## BaCaOS [P63mc]
mTASK results
effective mass of electrons: 1.32 m0

## CrGaNbVO8 [Cm]
PBEsol results
effective mass of electrons: 1.26 m0

## AgRb$_{3}$O$_{2}$ [Ibam]
r²SCAN results
effective mass of electrons: 0.64 m0

## ordered MgS$_{0.6}$Te$_{0.4}$ [I-4m2]
LAK results
effective mass of electrons: 0.31 m0

## AgCd2GaSe4 [I-42m]
PBEsol results
effective mass of electrons: 0.04 m0

## IrCsRb$_{2}$Cl$_{6}$ [I4/m]
r²SCAN results
remark: doubtful
effective mass of electrons: 1.05 m0

## V$_{2}$Ni$_{3}$O$_{8}$ [P-1]
r2SCAN+rVV10 results
effective mass of electrons: 2.65 m0

## Cd3Zn2Te5 [I-4m2]
AK13 results
effective mass of electrons: 0.17 m0

## Ti$_{2}$N$_{2}$O [I4/mmm]
PBEsol results
remark: doubtful
effective mass of electrons: 0.23 m0

## AgSrSeCl [P4/nmm]
PBEsol results
effective mass of electrons: 0.22 m0

## Ta$_{2}$Na$_{2}$SeS$_{3}$ [P3m1]
r²SCAN results
effective mass of electrons: 0.52 m0

## KRbCsP [F-43m]
TASK results
effective mass of electrons: 0.44 m0

## MgRb$_{2}$O$_{2}$ [Ibam]
HSE06 results
effective mass of electrons: 0.35 m0

## RhLiAgNaH$_{6}$ [P3m1]
r²SCAN results
effective mass of electrons: 0.54 m0

## MgCd2SSe2 [Immm]
LAK results
remark: doubtful
effective mass of electrons: 0.25 m0

## Al4TeS3 [Cm]
r2SCAN+D3(BJ)-ATM results
remark: doubtful
effective mass of electrons: 0.61 m0